Simulation summary

We ran r2SCAN+rVV10 on a Si dangling bond with three Si back-bonds in the near-interface region of Si(001) covered by Al$_2$O$_3$ (0.9 Å into the Si from interface 1, the upper (001) face of Si against Al2O3, total charge 0, reaction: Si-H + HF → Si-F + H2) (remark: one path at one site in one model; the bonds that change differ from those named; not checked against measurements) and found that its energy of the initial state relative to the neutral passivated site alone and HF in the gas is -0.51 eV, its energy of the transition state relative to the neutral passivated site alone and HF in the gas is 1.28 eV, its energy of the final state relative to the neutral passivated site alone and HF in the gas is -0.54 eV and its reaction energy from separated reactants to separated products is -0.97 eV.

When H2 adsorbed on a full inhibitor layer of methanesulfonic acid (bound by MeSO3H + OH* → CH3SO3* + H2O; 3.6 per nm²) on amorphous Al2O3 with 7.2 OH per nm² (1.11 nm² cell) is calculated with r2SCAN+rVV10 (remark: this method missed its lab check on layers' densities and losses; one patch of a glass that a learned potential made; the reference surface relaxed to a lower form; the slab has a lower form), the molecular adsorption energy (negative if bound) is -0.06 eV.

When the gas-phase ion-pair formation e⁻ + Si(iBu)F2 → Si(iBu)F⁺ + F⁻ + e⁻ is calculated with CCSD(T)//ωB97X-D3(BJ) (remark: not checked against measurements), the thermochemical threshold energy at 0 K is 10.12 eV.

We ran r2SCAN+rVV10 on a Cl atom (no bond to the surface; accepting an H bond from N, accepting 2 H bonds from O) of reacted HCl (split into Cl (with no bond to the surface) and H (on O)) on AlN(10$\bar{1}$0) with one OH on each surface Al atom and one H on each surface N atom (coverage 1.08 × 10¹⁴ cm⁻²) (remark: the surface is metastable, as it has a lower form; other products may be lower) and found that its hydrogen-bond length from H to its acceptor (accepted from N) is 2.29 Å, its shortest hydrogen-bond length from H to its acceptor (accepted from O) is 1.79 Å and its height above the adsorbate-free surface's top heavy atom is 1.2 Å.

When tetrakis(dimethylamido)hafnium adsorbed on a full inhibitor layer of 3-hexyne (bound by hexyne + H* → C6H11*; 2.7 per nm²), less one molecule per cell, on amorphous TiO$_2$ with 4.1 OH/nm² (simulation cell cross-section 1.46 nm²) is calculated with r2SCAN+rVV10 (remark: it binds more strongly between the inhibitors; one patch of a glass that a learned potential made), the shortest distance from the molecule's H to the surface's Ti is 2.84 Å, the height of the precursor's Hf above the undisturbed layer's top heavy atom is 0.6 Å and the net Bader charge of the adsorbed molecule is 0.03 e.

When gaseous POI (name: iodooxophosphorus) is calculated with ωB97X-D3(BJ), the harmonic wavenumber (mode 1 of 3 in ascending order) is 233 cm-1, the harmonic wavenumber (mode 2 of 3 in ascending order) is 394 cm-1 and the harmonic wavenumber (mode 3 of 3 in ascending order) is 1320 cm-1.

We ran optB88-vdW//rev-vdW-DF2 on an adlayer of atomic N on Ru(10-11) (0.93 nm² cell) and found that its mean formation energy per adsorbate (1.1 per nm², against N2(g)) is -1.09 eV, its mean formation energy per adsorbate (4.3 per nm², against N2(g)) is -0.95 eV, its mean formation energy per adsorbate (7.6 per nm², against N2(g)) is -0.74 eV, its mean formation energy per adsorbate (8.6 per nm², against N2(g)) is -0.68 eV, its mean formation energy per adsorbate (9.7 per nm², against N2(g)) is -0.53 eV and its mean formation energy per adsorbate (11.9 per nm², against N2(g)) is -0.22 eV.

When La$_3$Pt$_3$Bi$_4$ (I$\bar{4}$3d) (r2SCAN-relaxed structure) is calculated with LAK (remark: without dispersion, so weakly bound layers or chains may lie too far apart), the product ρλ of resistivity and mean free path (constant mean free path) is 40.3 ×10⁻¹⁶ Ω m².

When a suspended (111)-oriented film, 0.9 nm in thickness, of platinum (Pt) (Fm$\bar{3}$m) (4-monolayer film, J ∥ [1$\bar{2}$1], 300 K) is calculated with DFT (PBEsol) (remark: not checked against measurements), the ballistic conductance per width is 21.3 G₀/nm, the ballistic conductance per cross-sectional area is 1.83 ×10¹⁵ S/m², the ratio to the bulk's ballistic conductance per area is 0.844 and the ratio to the bulk's conductivity (at the same constant relaxation time) is 0.755.

When the reaction [C4H9O3P]H* + MoO2Cl2 → [C4H9O3P]MoO2Cl* + HCl at a full inhibitor layer of butylphosphonic acid (bound by BuPO3H2 + OH* → PC4H10O3* + H2O; 3.3 per nm²) on amorphous HfO$_2$ with 6.7 OH/nm² (simulation cell cross-section 1.19 nm²) is calculated with HSE06-D3(BJ)//r2SCAN+rVV10 (remark: not checked against measurements; one patch of a glass that a learned potential made; the separated products may be too high), the reaction energy (from the separated reactants to the separated products) is -0.13 eV.

We ran r2SCAN+rVV10 on the reaction Ga(CH3)2* + F* + Al(CH3)3(g) → Ga(CH3)3* + AlF(CH3)2(g) at a top Ga atom (originally bonded to 5 F) on GaF3(01-12) at its fivefold site (2.01 nm² cell) (remark: not checked against measurements; a state may be metastable) and found that its reaction energy of the ligand's uptake is 0.03 eV.

When a surface O atom (bonded to H and Si, and to Al of the adsorbate; 0.1 Å below the adsorbate-free surface's top heavy atom) beside the adsorbed product of the step O-AlMe(OiPr)* + O3 → O-AlMe(OCMe2-OOOH)* (earlier: AlMe2(OiPr) monomer binds at O-H and loses Me as CH4) on hydroxylated α-cristobalite SiO$_2$(101) (single silanols, 4.9 OH/nm²) (coverage 0.61 × 10¹⁴ cm⁻²) is calculated with HSE06 ΔSCF on r2SCAN+rVV10 geometries (remark: its lab check passed, but had no case like this; the product may have lower forms), the core-level O 1s binding energy (from the vacuum level of the adsorbate-free surface, calibrated to one measured line) is 539.90 eV and the core-level O 1s binding-energy shift (relative to the substrate's own line) is 1.95 eV.

We ran rev-vdW-DF2 on CH$_2$CCH$_2$ adsorbed on the Si-terminated NiSi$_2$(111) surface (remark: this method missed its lab check) and found that its adsorption energy (negative if bound) is -2.04 eV and its formation energy (against CH4(g) and H2(g)) is 2.66 eV.

We ran HSE06 (partly with r2SCAN force constants) + T-matrix and Boltzmann transport on Nb at the Zn position (Nb$_\text{Zn}$) in IGZO (ZnInGaO$_4$) (R3m) (ordered cell, q = +3, no phonon-electron scattering, isotropic average) (remark: the same calculation in r2SCAN missed its lab check on dopants that give free carriers; the defect's scattering is probably a little low; the real, disordered material conducts heat much less well) and found that its lattice thermal conductivity at 300 K (1e17 defects/cm³) is 25.4 W/(m K), its lattice thermal conductivity at 300 K (1e18 defects/cm³) is 25.2 W/(m K), its lattice thermal conductivity at 300 K (1e19 defects/cm³) is 23.6 W/(m K), its lattice thermal conductivity at 300 K (1e20 defects/cm³) is 17.8 W/(m K) and its lattice thermal conductivity at 300 K (1e21 defects/cm³) is 9.40 W/(m K).

When monatomic iodine adsorbed on the (110) facet of gamma-phase TiAl terminated by aluminum atoms is calculated with rev-vdW-DF2, the shortest bond from adsorbate I to surface Al is 2.80 Å.

When a Zn atom (bonded to 4 O at 1.91 to 2.09 Å) in amorphous InGaZnO_x (In/Ga/Zn molar ratio 1/1/2) (pristine, quenched model 1) is calculated with LAK on r2SCAN geometries (remark: such values missed their lab check; a learned potential made the glass; the sign means little, as η is near 1), the quadrupole coupling C_Q of ⁶⁷Zn is 16.1 MHz.

We ran binary-encounter-Bethe (BEB) theory on Hartree-Fock orbitals with an ωB97M-V threshold on gaseous MoCl5(NCO) (name: pentachloro(isocyanato)molybdenum) (remark: not checked against measurements; Hartree-Fock's electronic state may differ from DFT's) and found that its peak total electron-impact ionization cross section is 22.2 Å² and its electron energy at the peak of the ionization cross section is 78 eV.

We ran r2SCAN+rVV10 on layered hexagonal AlN co-doped with 25 cat% Mg and 12.5 cat% Ta, held flat (0% biaxial strain relative to the wurtzite phase's (0001) plane, one Al$_{30}$Mg$_{12}$Ta$_6$N$_{48}$ SQS cell) and found that its mean Bader charge of Al is 2.52 e, its mean Bader charge of Ta is 2.52 e, its mean Bader charge of Mg is 1.70 e and its mean Bader charge of N is -2.31 e.

We ran r2SCAN + SOC on Pt$_5$Bi$_8$I$_3$ (C2/m) (relaxed using the r2SCAN functional, b the shortest axis and a the longest) (remark: without dispersion, so weakly bound layers or chains may lie too far apart) and found that its mean Fermi velocity is 3.92 ×10⁵ m/s.

When the reaction AlBr2I* → AlBrI* + Br* on Al-terminated Al3Ti(110) is calculated with optB88-vdW//rev-vdW-DF2 (remark: this method puts whole depositions too far uphill), the reaction energy (each species adsorbed separately) is 0.07 eV.

We ran DFT (r2SCAN) on Re at the Si position (Re$_\text{Si}$) in 4H-carborundum (hexagonal Si site, spin moment 1 μB in charge state 0 and 0 μB in charge state -1) (remark: such barriers missed their lab check, and real ones can be far lower) and found that its classical capture barrier from the configuration-coordinate curves (electron capture at charge 0) is 0.04 eV and its Marcus capture barrier (electron capture at charge 0) is 0.04 eV.

We ran HSE06 + Boltzmann transport with a constant mean free path on ScRe$_2$O$_6$ (P2$_1$/c) (relaxed using the r2SCAN functional, b the shortest axis and a the longest) (remark: not checked against measurements) and found that its transverse orbital magnetoresistance Δρ/ρ (averaged over three axes, with field times mean free path at 100 T nm) is 1.2 %, its transverse orbital magnetoresistance Δρ/ρ (averaged over three axes, with field times mean free path at 1000 T nm) is 47 %, its longitudinal orbital magnetoresistance Δρ/ρ (averaged over three axes, with field times mean free path at 100 T nm) is 0.76 % and its longitudinal orbital magnetoresistance Δρ/ρ (averaged over three axes, with field times mean free path at 1000 T nm) is 21 %.

When the reaction PCl3 → PCl2* + Cl* (opening one of the surface's Si-Si bonds) on H-terminated Si(100)-(2×1), one H per surface dimer atom (1.18 nm² supercell, gas pressure 10 Pa) is calculated with transition-state theory on HSE06-D3(BJ)//r2SCAN+rVV10 (remark: r2SCAN+rVV10 missed its lab check on sticking probabilities; with estimated vibrations), the log10 of the net rate per site in s⁻¹, ignoring competing reactions (150 °C) is -13.0, the log10 of the net rate per site in s⁻¹, ignoring competing reactions (250 °C) is -10.5, the log10 of the net rate per site in s⁻¹, ignoring competing reactions (350 °C) is -8.8 and the log10 of the net rate per site in s⁻¹, ignoring competing reactions (450 °C) is -7.6.

We ran scalar-relativistic CCSD(T) on an isolated Li⁰–Li⁰ atom pair (lowest electronic state found, relative to the separated-atom limit) (remark: not checked against measurements; less sure, as one determinant describes the pair poorly) and found that its interaction energy (1.3 Å apart) is 2.590 eV.